Computed values

r2SCAN+U+rVV10 predicts that KV2F7 in Imma has a volume of 14.6 Å3/atom.
r2SCAN+U+rVV10 gives RbMnTi2O6 in C2/m a ΔHf of -2.81 eV per atom.
HSE06 predicts that cadmium sulfate in Cmcm has a calculated Eg (direct) of 5.42 eV.
r²SCAN predicts that CaZrTeO6 in P312 has a calculated Eg (direct) of 3.63 eV.
r²SCAN gives lithium thioantimonate in P-43m a shear modulus of 6 GPa and an elastic modulus (E) of 15 GPa.
PBEsol against the same mixture predicts that ScCo2B2 in I4/mmm (compare: mixture) has a PBEsol decomposition energy ΔE_decomp (compound minus competing-phase mixture) of -14 meV per atom.
HSE06 predicts that TlTaO3 in Fd-3m has a calculated band gap Eg of 1.02 eV.
r2SCAN+rVV10 gives K2Pt in Fm-3m a volume of 34.8 Å3/atom.